1. Ge(111), with one Br on each top Ge atom, etch step (*Ge)3GeBr + NH3(g) → (*Ge)3Ge(NH2) + HBr(g) (NH3 replacing Br), 1.25 nm² cell: transition-state theory on r2SCAN+rVV10 (remark: this method missed its lab check on barriers; a higher saddle may lie on the way; other bonds change too) log10 of the rate of crossing the barrier in s⁻¹ (from the gas at 1 Torr, per free site, 25 °C) -14.3, log10 of the rate of crossing the barrier in s⁻¹ (from the gas at 1 Torr, per free site, 250 °C) -7.7, log10 of the rate of crossing the barrier in s⁻¹ (from the gas at 1 Torr, per free site, 600 °C) -4.0, log10 of the rate constant of crossing the barrier in s⁻¹ (from the adsorbed state, 25 °C) -7.8
2. β-Si3N4(0001) slab covered with 6.0 F/nm² and 6.0 NH/nm², etch step (*N)SiF3 + HF(g) → *NH + SiF4(g) (HF breaking the last Si-N back bond; once the site has reacted with 2 HF), lateral cell size: 1.50 nm²: transition-state theory on HSE06-D3(BJ)//r2SCAN+rVV10 (remark: r2SCAN+rVV10 missed its lab check on barriers) log10 of the rate of crossing the barrier in s⁻¹ (from the gas at 1 Torr, per free site, 25 °C) -13.3, log10 of the rate of crossing the barrier in s⁻¹ (from the gas at 1 Torr, per free site, 250 °C) -6.6, log10 of the rate of crossing the barrier in s⁻¹ (from the gas at 1 Torr, per free site, 600 °C) -3.0, log10 of the rate constant of crossing the barrier in s⁻¹ (from the adsorbed state, 25 °C) -8.2, log10 of the rate constant of crossing the barrier in s⁻¹ (from the adsorbed state, 250 °C) 0.1, log10 of the rate constant of crossing the barrier in s⁻¹ (from the adsorbed state, 600 °C) 4.6
3. α-cristobalite SiO2(101) with 4.9 single silanols per nm², reaction O-GaEt2* + NH2 → O-GaEt(CH2CH2)* + NH3 (hydrogen abstraction by a radical; following O-H* + GaEt3 → O-GaEt2* + C2H6; the grafted Ga is bonded to one O and one OH of the surface), 1.63 nm² cell: transition-state theory on r2SCAN+rVV10 (remark: not checked against measurements; depends by tenths of an eV on whether the radical is hydrogen-bonded; depends on whether the radical takes a hydrogen bond) log10 of the rate of crossing the barrier in s⁻¹ (from the gas at 1 Torr, per free site, 400 °C) 4.8, log10 of the rate constant of crossing the barrier in s⁻¹ (from the adsorbed state, 100 °C) 10.3, log10 of the rate constant of crossing the barrier in s⁻¹ (from the adsorbed state, 200 °C) 10.5, log10 of the rate constant of crossing the barrier in s⁻¹ (from the adsorbed state, 300 °C) 10.6, log10 of the rate constant of crossing the barrier in s⁻¹ (from the adsorbed state, 400 °C) 10.7
4. Si(110) surface with each topmost Si atom bonded to one H atom, etch step I2(g) → I (on the site's neighbour I) + I (on the site's neighbour Si), with the surface's Si-Si (the named bond) parted (the first reaction of I2 near the Si-Si chain bond of (*Si)(*SiH)SiI2; once the site has reacted with 1 HI), lateral cell size: 1.25 nm²: transition-state theory on HSE06-D3(BJ)//r2SCAN+rVV10 with a ωB97M-V cluster correction (remark: r2SCAN+rVV10 missed its lab check on barriers; a barrierless path may exist; a lower path may exist; another bond may react more easily) log10 of the rate of crossing the barrier in s⁻¹ (from the gas at 1 Torr, per free site, 25 °C) -16.6, log10 of the rate of crossing the barrier in s⁻¹ (from the gas at 1 Torr, per free site, 250 °C) -8.5, log10 of the rate of crossing the barrier in s⁻¹ (from the gas at 1 Torr, per free site, 600 °C) -4.0, log10 of the rate constant of crossing the barrier in s⁻¹ (from the adsorbed state, 25 °C) -13.9, log10 of the rate constant of crossing the barrier in s⁻¹ (from the adsorbed state, 250 °C) -2.4, log10 of the rate constant of crossing the barrier in s⁻¹ (from the adsorbed state, 600 °C) 3.8